| Crystal | Symmetry | Case | Functional | V/N [A^3/atom] |
|---|---|---|---|---|
| orthorhombic ordered Ge0.5Si4.5C | Pmm2 | +0.8% uniaxial strain along [100] | hybrid DFT (HSE06) | 16.5 |
| rhombohedral ordered Ga0.5Al0.5Sb | R3m | -1.2% biaxial strain in the (0001) plane | MS0 | 28.7 |
| tetragonal ordered HgGe0.5Si0.5Bi2 | I-4 | - | DFT-PBEsol | 33.9 |
| hexagonal NiCo2SiGe | P-6m2 | at 12 GPa | MS-B86bl | 11.4 |